Formula	Symmetry	Theory	Remark	Lowest Γ-point phonon frequency excluding acoustic modes (imaginary reported as negative) [cm^-1]
Sc3IrGa5	P-62m	PET-MAD-S 1.6 (machine-learned potential)	-	108.9
CuTiGe	P63mc	DFT-PBEsol	-	98.99
La2Pd2Cu	Immm	DFT-PBEsol	-	73.93
Fe6Co	R-3	MACE-MPA-0 (machine-learned potential)	-	144.7
Pd2Au6Al	C2/m	DFT-PBEsol	-	23.54
PdPtGe	P3m1	DFT-PBEsol	-	80.13
Zr5CN4	Immm	PET-OMAD-S (machine-learned potential)	-	129.6
SrHN	I4mm	PET-MAD-S 1.6+D3(BJ) (machine-learned potential)	-	230.8
V8Au	I4/mmm	DFT-PBEsol	-	117.4
CaGa2Al	Pnma	DFT-PBEsol	-	58.67
Mg2Pd4AuBi	R-3m	PET-OMat-S (machine-learned potential)	-	44.30
Ru2Ir2Co	R3m	DFT-PBEsol	-	81.25
La4Ag3Cu	P4/mmm	DFT-PBEsol	-	36.48
Ti4TaRu3Al2	P4mm	PET-MAD-S 1.6 (machine-learned potential)	doubtful: it relaxed to a cell whose proportions differ from the given one's by over 8%	62.08
ordered In0.5GaAl0.5O3	R-3	SevenNet-l3i5 (machine-learned potential)	-	109.6
In3B2PAs4	Imm2	DFT-PBEsol	-	25.53
Al4PAs2Sb	I-42m	DFT-PBEsol	-	84.63
Mg3Pt7	C2/m	EAM (force field)	-	44.41
Hf4CoAg	P4/mmm	DFT (r2SCAN)	doubtful	56.96
Zr2N2Te	P6_3/mmc	DFT-PBEsol	-	69.63
Pb2CdS3	Immm	SevenNet-l3i5 (machine-learned potential)	-	-46.75
V4SbSe8	F-43m	DFT-PBEsol	-	53.77
Cr2Rh5	C2/c	DFT-PBEsol	-	122.7
HfCo4As2	P4_2/mnm	DFT-PBEsol	-	83.91
Pd8AgGa2	C2/m	PET-OMAD-S (machine-learned potential)	-	77.89
TiVGe	Pnma	PET-MAD-S 1.6 (machine-learned potential)	-	92.48
Co2Pd2Ni	R3m	DFT-PBEsol	-	68.47
CrCo3	I4/mmm	SevenNet-0 (machine-learned potential)	-	131.9
VNi8	I4/mmm	MACE-MPA-0 (machine-learned potential)	-	154.2
AuSn5Sb4	I4/mmm	DFT-PBEsol	-	15.97
Ba2VS4	I4/mmm	MACE-MPA-0 (machine-learned potential)	-	-99.15
ordered ReS0.5Te1.5	P-1	rVV10	-	88.93